Calculated properties

r2SCAN meta-GGA run on Mn₃Pt₇ in C2/m, monoclinic, spin-unpolarized finished: a-axis lattice constant = 13.90 Å, unit cell dimension b = 3.770 Å, c-axis length = 5.442 Å, density ρ = 18.17 g/cm^3, nearest-neighbor distance averaged over all atoms = 2.566 Å
GGA-PBEsol run on FeRhPdMn in I4̄m2, tetragonal, at a pressure of 6 GPa finished: a-axis lattice constant = 3.814 Å, c-axis length = 7.032 Å, density ρ = 10.39 g/cm^3, nearest-neighbor distance averaged over all atoms = 2.594 Å, minimum first-shell coordination distance d_min of Pd = 2.594 Å, longest Pd bond length in the first coordination shell = 2.697 Å
r2SCAN meta-GGA run on In5PAs4 in Imm2 finished: a-axis lattice constant = 4.293 Å, unit cell dimension b = 21.46 Å, c-axis length = 6.063 Å, density ρ = 5.380 g/cm^3, nearest-neighbor distance averaged over all atoms = 2.611 Å, minimum first-shell coordination distance d_min of P = 2.566 Å
HSE06 hybrid DFT run on Zn₄SiGe₃O₁₂ in Cm, monoclinic, +3% (010) biaxial strain finished: a-axis lattice constant = 14.46 Å, unit cell dimension b = 5.627 Å, c-axis length = 10.50 Å, density ρ = 3.951 g/cm^3, nearest-neighbor distance averaged over all atoms = 1.752 Å, minimum first-shell coordination distance d_min of Zn = 1.945 Å